scandium aluminum nitride Sc4Al3N7 (space group R-3m, no. 166), -1.5% equibiaxial strain in (0001) | r2SCAN meta-GGA | strain perpendicular to the (0001) plane 0.529 %
magnesium rhodium phosphide MgRh6P4 (space group P-6m2, no. 187), -1% equibiaxial strain in (0001) | r2SCAN meta-GGA | strain perpendicular to the (0001) plane 1.209 %
PtNi3Si4 (space group R3), -1.5% biaxial strain in the (0001) plane | GGA-PBEsol | strain perpendicular to the (0001) plane 2.057 %
bismuth iron aluminum oxide BiFe2AlO6 (space group R3, no. 146), -2.4% equibiaxial strain in (0001) | GGA-PBE | strain perpendicular to the (0001) plane 2.685 %
Zr2CSn MAX phase, -0.75% equibiaxial strain in (0001) | r2SCAN meta-GGA | strain perpendicular to the (0001) plane 0.567 %
Pb3S2Se (space group P-3m1, no. 164), -1.6% equibiaxial strain in (0001) | DFT-LDA | strain perpendicular to the (0001) plane 1.824 %
lithium barium arsenide LiBaAs (space group P-6m2, no. 187), -1.2% equibiaxial strain in (0001) | GGA-PBE | strain perpendicular to the (0001) plane 0.379 %
Cd2STe (space group P3m1, no. 156), +1% equibiaxial strain in (0001) | GGA-PBEsol | strain perpendicular to the (0001) plane -0.866 %
indium iron oxide InFeO3 (space group P63/mmc, no. 194), -3% equibiaxial strain in (0001) | GGA-PBEsol | strain perpendicular to the (0001) plane 2.699 %
titanium tantalum tungsten nitride Ti2TaWN4 (space group P3m1, no. 156), +1.5% equibiaxial strain in (0001) | GGA-PBEsol | strain perpendicular to the (0001) plane -0.489 %
BiSb7Te12 (space group R3m), +2% biaxial strain in the (0001) plane | PBE+D3(BJ) | strain perpendicular to the (0001) plane -2.141 %
InY2AlN4 (space group P3m1), -0.5% biaxial strain in the (0001) plane | GGA-PBEsol | strain perpendicular to the (0001) plane 0.668 %